First-principles data

Compound & Theory & Remark & Intrinsic activation energy of the surface step, from the adsorbed reactant [eV] & E$_{TS}$ − E(gas-phase reactant) [eV] \\
\hline
reaction Mo(C6H6)(CO)3* → Mo(cyclo[CCHCHCHCHCH])(CO)3* + H* on Mo(110) & rev-vdW-DF2 & this method missed its lab check; it probably has a faster way to split & 1.15 & -4.17 \\
CHCCHCCHCHO(ads) → CHCCHCCHCO(ads) + H(ads) on the Ru(0001) surface & optB88-vdW//rev-vdW-DF2 & the same calculation in rev-vdW-DF2 missed its lab check & 0.09 & -5.90 \\